Computed values

Q: What does r2SCAN+rVV10 give for a substrate-free ZrO2 film 5 cation layers thick, cut parallel to the (101) plane of the tetragonal P42/nmc crystal (indexed with a = 3.6 Å, b = 3.6 Å, c = 5.2 Å, coverage of 1 H2O per 45 Å² on each surface) (remark: not checked against measurements)?
A: The surface stress along the cell's 7.19 Å edge (positive if tensile) is 2.16 N/m, the surface stress perpendicular to the cell's 7.19 Å edge (positive if tensile) is 3.24 N/m and the magnitude of the shear surface stress along the cell's 7.19 Å edge is 0.99 N/m.